| Compound | Space group | Case | Functional | Result |
|---|---|---|---|---|
| PbZnSe2 | R3m | - | B1WC | theoretical minimum direct band gap 1.854 eV |
| RbSbTe$_{2}$ | R$\bar{3}$m | - | DFT-PBEsol | electron band mass 0.13 m_e |
| V$_{2}$W | I4/mmm | on the lattice of Ta2W | WC | density of states within about 0.2 eV of the Fermi energy 1.525 states/eV per atom; mean magnitude of the group velocity on the Fermi surface 2.968 10⁵ m/s |
| Lu$_{3}$H$_{3}$I$_{2}$ClBr$_{3}$ | Cm | - | r2SCAN-L | theoretical minimum direct band gap 3.913 eV |
| CsLiMgS$_{2}$ | I$\bar{4}$m2 | - | TM | atomic volume 24.0 Å3/atom |
| BaSeI | Immm | on the lattice of BaTeI | DFT (LDA) | theoretical minimum direct band gap 1.956 eV |
| half-Heusler TiIrSb | F$\bar{4}$3m | - | DFT-HSE06 | elastic stiffness coefficient c$_{44}$ 81.87 GPa; Poisson's ratio (Hill) 0.306; longitudinal sound velocity v$_{l}$ (polycrystalline) 5.113 km/s; transverse sound velocity v$_{t}$ of the polycrystalline aggregate 2.706 km/s; Debye temperature from elastic constants 337.6 K |
| Rb$_{2}$CdF$_{2}$Br$_{2}$ | I4/mmm | - | B3LYP+SOC | wavenumber of the lowest-lying optical phonon at the Brillouin zone centre (negative if imaginary) 42.23 cm⁻¹ |